Computed values

Formula & Symmetry & Case & Functional & Remark & Surface energy σ [J/m2] \\
\hline
CaPd$_{2}$Zn$_{2}$ (100) & I4/mmm & 8.2 Å thin film & GGA-PBEsol & - & 1.16 \\
TaMo$_{3}$ (100) & C2/m & 7.9 Å thin film & HSE & doubtful: it includes the strain energy of another functional's geometry & 3.71 \\
MgHfNiZn (110) & F-43m & 4.4 Å thin film & HSE & doubtful: it includes the strain energy of another functional's geometry & 1.37 \\
Mn$_{3}$Cu$_{4}$Ge$_{2}$ (10-10) & P-62m & 6.0 Å thin film & r²SCAN & - & 1.28 \\
HgSnS (11-20) & P3m1 & 3.9 Å thin film & DFT-LDA & doubtful: it includes the strain energy of another functional's geometry & 0.30 \\
Ta$_{4}$Au (001) & Fmmm & 11.3 Å thin film & GGA-PBEsol & - & 2.55 \\
CsClF (110) & I4/mmm & 12.0 Å thin film & vdW-DF2 & doubtful: it includes the strain energy of another functional's geometry & 0.21 \\
MgY2Au & P4/mmm & (110) surface, 5.2 Å film & MACE-MPA-0 (machine-learned potential) & - & 0.84 \\
Sr$_{2}$PbSnO$_{6}$ (010) & P2$_{1}$/c & 11.8 Å thin film & HISS & doubtful: it includes the strain energy of another functional's geometry & 1.20 \\
TaWCN & P-6m2 & (11-20) surface, 7.3 Å film & HISS & doubtful: it includes the strain energy of another functional's geometry & 3.76 \\
V$_{5}$Cu (010) & Cmmm & 12.0 Å thin film & r²SCAN & - & 3.14 \\
W3Mo2 & R-3m & (0001) surface, 9.1 Å film & r²SCAN & - & 3.71 \\
BaCd$_{2}$ (110) & Imma & 6.6 Å thin film & HSE & doubtful: it includes the strain energy of another functional's geometry & 0.59 \\
InGa$_{2}$BAs$_{4}$ (11-20) & R3m & 5.9 Å thin film & SevenNet-l3i5 (machine-learned potential) & - & 0.24 \\
Y$_{3}$PtGa$_{3}$Sn$_{2}$ (10-10) & P-62m & 12.5 Å thin film & SG4 & doubtful: it includes the strain energy of another functional's geometry & 0.92 \\
SrPtIn (010) & Pnma & 4.5 Å thin film & MACE-MPA-0 (machine-learned potential) & - & 0.56 \\